First-principles data

crystal, space group, system, method, result
HfTiCl4, Cm, -, Boltzmann equation in r2SCAN+D4, "κl,avg (300 K, phonon BTE, r2SCAN) 18.33 W m-1 K-1; smallest eigenvalue of the κL tensor at 300 K (r2SCAN-BTE) 1.16 W m-1 K-1; fraction of the phonon thermal conductivity carried by interband tunneling at 300 K (r2SCAN BTE) 0.0 %"
strontium iodide, "Pnnm, No. 58", temperature: 300, Boltzmann equation in r2SCAN+rVV10, "κl,avg (300 K, phonon BTE, r2SCAN) 0.57 W m-1 K-1"
Rb2Cd3O4, "C2/c, No. 15", temperature: 300, Boltzmann equation in r2SCAN, "κl,avg (300 K, phonon BTE, r2SCAN) 0.91 W m-1 K-1; smallest eigenvalue of the κL tensor at 300 K (r2SCAN-BTE) 0.76 W m-1 K-1; anisotropy factor κ_lat(max)/κ_lat(min) at T = 300 K from the BTE with the r2SCAN meta-GGA 1.56; mean relative phonon linewidth at 300 K (r2SCAN) 5.8 %; wave-like tunneling fraction of the lattice thermal conductivity at 300 K calculated with r2SCAN 33 %"
ZnGa2TiN4, "Pmn21, No. 31", temperature: 300, Boltzmann equation in r2SCAN, "κl,avg (300 K, phonon BTE, r2SCAN) 54.37 W m-1 K-1; minimum over directions of the r2SCAN lattice thermal conductivity (LTC) at 300 K 51.70 W m-1 K-1; anisotropy factor κ_lat(max)/κ_lat(min) at T = 300 K from the BTE with the r2SCAN meta-GGA 1.13; r2SCAN BTE mode-averaged phonon linewidth normalized by frequency at 300 K 0.6 %; fraction of the phonon thermal conductivity carried by interband tunneling at 300 K (r2SCAN BTE) 0.0 %"
P2S, "Imm2, No. 44", temperature: 300, Boltzmann equation in r2SCAN, "κl,avg (300 K, phonon BTE, r2SCAN) 6.51 W m-1 K-1"
sodium aurate, "C2/m, No. 12", temperature: 300, Boltzmann equation in r2SCAN, "κl,avg (300 K, phonon BTE, r2SCAN) 17.85 W m-1 K-1"
BeRh2O4, Pnma, "temperature: 300, grain: 20", Boltzmann equation in r2SCAN, "κl,avg (300 K, phonon BTE, r2SCAN) 67.11 W m-1 K-1; smallest eigenvalue of the κL tensor at 300 K (r2SCAN-BTE) 62.63 W m-1 K-1; anisotropy factor κ_lat(max)/κ_lat(min) at T = 300 K from the BTE with the r2SCAN meta-GGA 1.18; r2SCAN BTE mode-averaged phonon linewidth normalized by frequency at 300 K 0.3 %; fraction of the phonon thermal conductivity carried by interband tunneling at 300 K (r2SCAN BTE) 0.0 %; phonon thermal conductivity for 20 nm grains at 300 K calculated with r2SCAN 9.3 W m-1 K-1"
TaNbS2Cl2, "P3m1, No. 156", temperature: 300, Boltzmann equation in r2SCAN+rVV10, "κl,avg (300 K, phonon BTE, r2SCAN) 46.31 W m-1 K-1; smallest eigenvalue of the κL tensor at 300 K (r2SCAN-BTE) 1.78 W m-1 K-1; fraction of the phonon thermal conductivity carried by interband tunneling at 300 K (r2SCAN BTE) 0.0 %"
K3InP2, "Ibam, No. 72", temperature: 300, Boltzmann equation in r2SCAN+rVV10, "κl,avg (300 K, phonon BTE, r2SCAN) 1.14 W m-1 K-1"
Rb2Zn10P3I13, "Cm, No. 8", temperature: 300, Boltzmann equation in r2SCAN+rVV10, "κl,avg (300 K, phonon BTE, r2SCAN) 0.26 W m-1 K-1; smallest eigenvalue of the κL tensor at 300 K (r2SCAN-BTE) 0.23 W m-1 K-1; anisotropy factor κ_lat(max)/κ_lat(min) at T = 300 K from the BTE with the r2SCAN meta-GGA 1.22; mode-averaged phonon linewidth normalized by frequency at 300 K in r2SCAN with van der Waals corrections 7.1 %; off-diagonal share of the phonon thermal conductivity at 300 K (r2SCAN including dispersion interactions) 57 %"
LiBaLuSe3, "Cmcm, No. 63", -, Boltzmann equation in r2SCAN+rVV10, "κl,avg (300 K, phonon BTE, r2SCAN) 2.38 W m-1 K-1; fraction of the phonon thermal conductivity carried by interband tunneling at 300 K (r2SCAN BTE) 4 %"
strontium bromide iodide, "Pnma, No. 62", temperature: 300, Boltzmann equation in r2SCAN+rVV10, "κl,avg (300 K, phonon BTE, r2SCAN) 0.94 W m-1 K-1"